Computed values

amorphous InGaZnO4, O atom (bonded to 2 Ga and 1 Zn at 1.83 to 1.96 Å), sample 8, generated by quenching, no defect introduced; LAK on r2SCAN geometries (remark: such values missed their lab check; a learned potential made the glass); ¹⁷O quadrupole coupling C_Q (eQV_zz/h): 4.26 MHz
amorphous InGaZnO_x (In/Ga/Zn molar ratio 2/1/3), O atom (bonded to 2 In, 1 Ga and 1 Zn; 3.67 Å from the defect) at interstitial H (charge -1; as H on metal; nearest metals Ga at 1.7 Å, Zn at 2.0 Å, Zn at 2.4 Å, Zn at 2.8 Å and Zn at 3.2 Å); LAK on r2SCAN geometries (remark: such values missed their lab check; a learned potential made the glass; usually not the lowest form at this charge); ¹⁷O quadrupole coupling C_Q (eQV_zz/h): 2.31 MHz
amorphous InGaZnO_x (In/Ga/Zn molar ratio 2/1/1), O atom (bonded to 2 Ga and 1 Zn at 1.83 to 1.93 Å), sample 6, generated by quenching, no defect introduced; HSE06 on r2SCAN geometries (remark: such values missed their lab check; a learned potential made the glass); ¹⁷O quadrupole coupling C_Q (eQV_zz/h): 6.70 MHz
amorphous In-Ga-O with In:Ga = 1:5, O atom (bonded to 1 In and 2 Ga; 3.12 Å from the defect) at interstitial H (charge -1; as a hydroxyl; nearest metals Ga at 2.5 Å, Ga at 2.5 Å, Ga at 2.7 Å, Ga at 3.0 Å and Ga at 3.1 Å); DFT (r2SCAN) (remark: such values missed their lab check; a learned potential made the glass; metals trap two of the electrons, and in HSE06 such forms are almost never as stable as charge +1; includes a lasting rearrangement of the glass; the sign means little, as η is near 1); ¹⁷O quadrupole coupling C_Q (eQV_zz/h): 5.17 MHz; EFG asymmetry parameter η: 0.96
amorphous In-Ga oxide (In:Ga = 3:1), O atom (bonded to 2 In and 2 Ga; 3.39 Å from the defect) at interstitial H (charge +1; as a hydroxyl; nearest metals Ga at 2.4 Å, In at 2.5 Å, Ga at 2.5 Å, In at 2.5 Å and In at 2.6 Å); DFT (r2SCAN) (remark: such values missed their lab check; a learned potential made the glass; the structure isn't a minimum in HSE06); ¹⁷O quadrupole coupling C_Q (eQV_zz/h): 3.08 MHz; EFG asymmetry parameter η: 0.53
amorphous InGaZnO_x (In/Ga/Zn molar ratio 5/1/6), O atom (bonded to 3 In and 1 Zn; 3.02 Å from the defect) at an O vacancy holding two H (charge +2; as one H on metal and a hydroxyl; the missing O was bonded to 2 In and 1 Ga; nearest metals Ga at 1.7 Å, In at 2.1 Å, Zn at 3.2 Å, In at 3.3 Å and Zn at 3.4 Å); LAK on r2SCAN geometries (remark: such values missed their lab check; a learned potential made the glass; the sign means little, as η is near 1); ¹⁷O quadrupole coupling C_Q (eQV_zz/h): 2.54 MHz
amorphous In-Ga-O with In:Ga = 1:1, O atom (bonded to 2 In and 1 Ga; to 3 In and 1 Ga without the defect; 3.24 Å from the defect) at an O vacancy (charge 0; the missing O was bonded to 2 In and 1 Ga; nearest metals In at 1.6 Å, In at 1.8 Å, Ga at 2.2 Å, Ga at 3.6 Å and Ga at 3.7 Å); HSE06 on r2SCAN geometries (remark: such values missed their lab check; a learned potential made the glass); ¹⁷O quadrupole coupling C_Q (eQV_zz/h): 3.79 MHz
amorphous In-Ga-Zn oxide (In:Ga:Zn = 2:2:1), O atom (bonded to 2 In and 1 Ga at 1.88 to 2.18 Å), defect-free, quenched sample 3; HSE06 on r2SCAN geometries (remark: such values missed their lab check; a learned potential made the glass); ¹⁷O quadrupole coupling C_Q (eQV_zz/h): 4.55 MHz